First-principles data

Q: What does time-dependent LDA give for orthorhombic OsRu₃B₈ (space group Pmm2)?
A: The main EELS peak energy (TDDFT) is 27.8 eV.

Task: estimate the time-dependent r2SCAN result for rhombohedral lanthanum aluminum oxide.
Answer: main EELS peak energy (TDDFT) 31.3 eV

Q: What does time-dependent LDA give for monoclinic LiH₂Cl₃ (space group C2/c)?
A: The main EELS peak energy (TDDFT) is 20.8 eV.

Task: estimate the time-dependent r2SCAN result for orthorhombic CoBa₂S₃ (space group Pnma).
Answer: main EELS peak energy (TDDFT) 24.4 eV